Calculated properties

According to DD-RSH-CAM, a vacancy on the Si sublattice (V_Si) in MgSi2B12 (Pnma) (site 4c at 0.08 0.25 0.87) has a charge-state transition level (2-/3-) referenced to the VBM of 2.07 eV and a charge-state transition level (2-/3-) under the CBM of 0.67 eV.

According to DFT-HSE06, Al incorporated on the Zn sublattice (Al_Zn) in Bi2ZnZrO6 (R3) has a charge-state transition level (+/-) referenced to the VBM of 3.40 eV and a charge-state transition level (+/-) under the CBM of 0.86 eV.

At the r2SCAN with HSE06 band edges level, interstitial Cu in β-K2CO3 (C2/c) shows a charge-state transition level (+/-) referenced to the VBM of 3.74 eV and a charge-state transition level (+/-) under the CBM of 2.05 eV.

According to DFT-HSE06, substitutional praseodymium on the aluminum site in zinc blende aluminum nitride (remark: 4f levels left out) has a charge-state transition level (+/0) referenced to the VBM of 0.67 eV and a donor ionization energy (+/0) of 3.88 eV.

At the DFT-r2SCAN level, a pair made of a vacancy on the B sublattice and O incorporated on the N sublattice (V_B–O_N) in c-BN shows a charge-state transition level (+/0) referenced to the VBM of 0.08 eV, an acceptor ionization energy (0/-) of 1.68 eV and a charge-state transition level (-/2-) referenced to the VBM of 2.44 eV.

At the r2SCAN with HSE06 band edges level, As on Ga's site in CuPt-ordered Ga2AsP (R3m) (site 3a at 0 0 0) shows a charge-state transition level (2+/+) referenced to the VBM of 0.59 eV, a charge-state transition level (2+/+) under the CBM of 1.26 eV, a charge-state transition level (+/0) referenced to the VBM of 0.98 eV, a donor ionization energy (+/0) of 0.88 eV, an acceptor ionization energy (0/-) of 1.82 eV and a charge-state transition level (0/-) under the CBM of 0.04 eV.

At the DFT-HSE06 level, V vacancy in alpha-Zn2V2O7 (C2/c) (remark: further charges may be stable) shows a charge-state transition level (2-/3-) referenced to the VBM of 3.28 eV, a charge-state transition level (2-/3-) under the CBM of 0.76 eV, a charge-state transition level (3-/5-) referenced to the VBM of 3.76 eV and a charge-state transition level (3-/5-) under the CBM of 0.27 eV.

According to r2SCAN with HSE06 band edges, N incorporated on the S sublattice (N_S) in Mg2HgS3 (Fdd2) (site 16b at 0 0.25 0.37) (remark: further charges may be stable) has a charge-state transition level (3+/2+) referenced to the VBM of 0.24 eV, a charge-state transition level (3+/2+) under the CBM of 2.50 eV, a charge-state transition level (2+/+) referenced to the VBM of 0.69 eV, a charge-state transition level (2+/+) under the CBM of 2.06 eV, a charge-state transition level (+/-) referenced to the VBM of 0.79 eV and a charge-state transition level (+/-) under the CBM of 1.96 eV.

According to DFT-HSE06, Pb on Bi's site in rhombohedral BiAlO3 (R3c) has a charge-state transition level (+/-) referenced to the VBM of 1.08 eV and a charge-state transition level (+/-) under the CBM of 3.06 eV.

According to r2SCAN with HSE06 band edges, O incorporated on the F sublattice (O_F) in CsAu2F7 (C2/c) (site 4e at 0 0.68 0.25) (remark: further charges may be stable) has an acceptor ionization energy (0/-) of 2.92 eV and a charge-state transition level (0/-) under the CBM of 1.09 eV.

According to DFT-HSE06, S incorporated on the F sublattice (S_F) in rutile ZnF2 (remark: further charges may be stable) has a charge-state transition level (3+/0) referenced to the VBM of 1.86 eV, a charge-state transition level (3+/0) under the CBM of 4.30 eV, an acceptor ionization energy (0/-) of 3.58 eV and a charge-state transition level (0/-) under the CBM of 2.57 eV.

According to DD-RSH-CAM, a vacancy on the P sublattice (V_P) in BaCaZnP2 (Cmc21) (site 4a at 0 0.45 0.51) (remark: further charges may be stable) has a charge-state transition level (2+/+) referenced to the VBM of 0.53 eV, a charge-state transition level (2+/+) under the CBM of 0.74 eV, a charge-state transition level (+/0) referenced to the VBM of 1.25 eV and a donor ionization energy (+/0) of 0.02 eV.